crystal; symmetry; system; functional; remark; formation energy [eV per atom]; experimental value
tetragonal Cd4Sb2Se; I4/mmm; -; PBEsol+D3(BJ); -; 0.25; -
rhombohedral AgSnAs; R-3m; -; rev-vdW-DF2; -; 0.06; -
rhombohedral ordered In0.5Ga0.5P0.5Sb0.5; R3m; -; SG4; doubtful: it includes the strain energy of another functional's geometry; -0.01; -
hexagonal AlPO4; P6422; -; PBEsol; -; -2.72; AlPO4 (hexagonal, P3121): formation enthalpy -1734 kJ/mol (298.15 K)
W2Fe3Sb; P63/mmc; -; LDA; doubtful: it includes the strain energy of another functional's geometry; 0.14; -
WNi2Si2; I4/mmm; -; r2SCAN; -; -0.21; -
Sn4Se3Te; -; sheet; HSE06; doubtful: it includes the strain energy of another functional's geometry; -0.31; -
alpha-ThSi2-type LaSi2; -; -; r2SCAN-L; doubtful: it includes the strain energy of another functional's geometry; -0.66; formation enthalpy -44.4 kcal/mol (298 K)
orthorhombic ZrCrSi4C6; Pmm2; -; MACE-MPA-0 (machine-learned potential); -; -0.06; -
tetragonal SrAu4As4; I4/m; -; HSE06; doubtful: it includes the strain energy of another functional's geometry; -0.28; -
cubic KPdF3; Pm-3m; -; AM05; -; -1.74; -
tetragonal RbMgLiTe2; I-4m2; -; PET-MAD-S 1.6 (machine-learned potential); -; -1.26; -
SrHg4Ge3; P4/mmm; -; MS-PBEl; -; -0.18; -
Ga2O3; Pbcn; -; SevenNet-0 (machine-learned potential); -; -1.80; Ga2O3 (C2/m): formation enthalpy -1080 kJ/mol (298 K)
trigonal Hg2MgSSe2; P-3m1; -; PET-MAD-S 1.6 (machine-learned potential); -; -0.51; -
cubic Be5Fe; F-43m; magnetic ordering: ferromagnetic; HSE06; doubtful: it includes the strain energy of another functional's geometry; 0.02; -
cubic Ti4Rh4Bi3As; P-43m; -; revTPSS; -; -0.54; -
trigonal VSnPtSe6; P3m1; -; rev-vdW-DF2; -; -0.42; -
Zr3NbN; Pm-3m; -; HSE06; doubtful: it includes the strain energy of another functional's geometry; -0.75; -
tetragonal LaCuV2O7Cl; P4/mmm; -; PBEsol; -; -2.28; -
CrN2; P63/mmc; -; RPA@r2SCAN; -; -0.22; -
tetragonal ordered Sr0.8Ba0.2S; I4/m; -; HSE06; -; -2.29; -
HfSi3C4; Amm2; -; MACE-MPA-0 (machine-learned potential); -; -0.01; -
orthorhombic TiNbNi2Cu; Ama2; -; r2SCAN+rVV10; -; -0.18; -